DFT results

1. cesium ruthenium iridium arsenide (CsRuIrAs2) [No. 119]: phonons alone in r²SCAN, at 300 K mean free path of conduction electrons at 300 K with the r2SCAN meta-GGA 15.2 nm
2. lithium copper phosphide (LiCu2P2) [No. 139]: phonons alone in r²SCAN, at 300 K mean free path of conduction electrons at 300 K with the r2SCAN meta-GGA 17.6 nm
3. C14 YMg2: phonons alone in r²SCAN, at 300 K mean free path of conduction electrons at 300 K with the r2SCAN meta-GGA 4.4 nm
4. BaIn2 intermetallic [No. 74]: phonons alone in r²SCAN, at 300 K mean free path of conduction electrons at 300 K with the r2SCAN meta-GGA 15.3 nm
5. NiGaSb [F-43m]: phonons alone in r²SCAN, at 300 K mean free path of conduction electrons at 300 K with the r2SCAN meta-GGA 11.2 nm
6. magnesium nickel phosphide (MgNi2P2) [No. 139]: phonons alone in r²SCAN, at 300 K mean free path of conduction electrons at 300 K with the r2SCAN meta-GGA 7.5 nm
7. magnesium platinum selenide (MgPt5Se) [No. 123]: phonons alone in r²SCAN, at 300 K mean free path of conduction electrons at 300 K with the r2SCAN meta-GGA 11.9 nm
8. LaCuSi [P63/mmc]: phonons alone in r²SCAN, at 300 K mean free path of conduction electrons at 300 K with the r2SCAN meta-GGA 9.2 nm
9. Ti2SiH [No. 140]: phonons alone in r²SCAN, at 300 K mean free path of conduction electrons at 300 K with the r2SCAN meta-GGA 5.1 nm
10. Ca2AuPb intermetallic [No. 123]: phonons alone in r²SCAN, at 300 K mean free path of conduction electrons at 300 K with the r2SCAN meta-GGA 11.0 nm
11. Sc3Ir3GeP2 [No. 189]: phonons alone in r²SCAN, at 300 K mean free path of conduction electrons at 300 K with the r2SCAN meta-GGA 4.8 nm
12. strontium silver germanide (SrAg2Ge2) [No. 139]: phonons alone in r²SCAN, at 300 K mean free path of conduction electrons at 300 K with the r2SCAN meta-GGA 12.1 nm
13. strontium gold silicide (SrAu2Si2) [No. 139]: phonons alone in r²SCAN, at 300 K mean free path of conduction electrons at 300 K with the r2SCAN meta-GGA 9.0 nm
14. yttrium magnesium hydride (Y2MgH2) [No. 139]: phonons alone in r²SCAN, at 300 K mean free path of conduction electrons at 300 K with the r2SCAN meta-GGA 8.2 nm
15. Na2Au [Fddd]: phonons alone in r²SCAN, at 300 K mean free path of conduction electrons at 300 K with the r2SCAN meta-GGA 20.4 nm
16. sodium calcium nitride (NaCa2N) [No. 164]: phonons alone in r²SCAN, at 300 K mean free path of conduction electrons at 300 K with the r2SCAN meta-GGA 35.8 nm
17. Y4AsSe3 [No. 139]: phonons alone in r²SCAN, at 300 K mean free path of conduction electrons at 300 K with the r2SCAN meta-GGA 6.0 nm
18. NbSiP [P4/nmm]: phonons alone in r²SCAN, at 300 K mean free path of conduction electrons at 300 K with the r2SCAN meta-GGA 8.5 nm
19. calcium silver oxide (CaAg3O4) [No. 223]: phonons alone in r²SCAN, at 300 K mean free path of conduction electrons at 300 K with the r2SCAN meta-GGA 3.8 nm
20. Ti3B4Sb [P-6m2]: phonons alone in r²SCAN, at 300 K mean free path of conduction electrons at 300 K with the r2SCAN meta-GGA 9.2 nm
21. barium copper rhodium nitride (Ba2CuRhN2) [No. 47]: phonons alone in r²SCAN, at 300 K mean free path of conduction electrons at 300 K with the r2SCAN meta-GGA 14.0 nm
22. HfGa2 intermetallic [No. 74]: phonons alone in r²SCAN, at 300 K mean free path of conduction electrons at 300 K with the r2SCAN meta-GGA 15.8 nm
23. calcium platinum aluminum phosphide (Ca2Pt7AlP3) [No. 119]: phonons alone in r²SCAN, at 300 K mean free path of conduction electrons at 300 K with the r2SCAN meta-GGA 4.3 nm
24. B11 TiAg [P4/nmm]: phonons alone in r²SCAN, at 300 K mean free path of conduction electrons at 300 K with the r2SCAN meta-GGA 19.1 nm